Calculated properties

According to PBEsol on HSE06 geometries, a Ge-on-Si substitution next to a H interstitial in α-quartz SiO2 (charge 0, spin 1/2, about C1 symmetry, nucleus: Si with 4 O at 1.60 to 1.61 Å, 3.21 Å from the atom with the most spin) (remark: this charge is never the stable one) has a net spin on the atom (in its Voronoi cell) of 0.008 electrons.